{"compound": "amorphous InGaZnO4 (cooled at 3 K/ps)", "system": "H atom (of a hydroxyl; nearest O at 0.990 and 1.70 Å; its O has Zn at 1.94 Å (which has 4 O), In at 2.11 Å (5 O)) at interstitial H (charge +1; as a hydroxyl; nearest metals Zn at 2.5 Å, In at 2.6 Å, Ga at 2.9 Å, Zn at 2.9 Å and Zn at 3.1 Å)", "method": "r2SCAN", "remark": "such values missed their lab check, which had only other elements; a learned potential made the glass; includes a lasting rearrangement of the glass", "quadrupolar coupling C_Q(²H) [MHz]": 0.214, "EFG asymmetry parameter η": 0.04}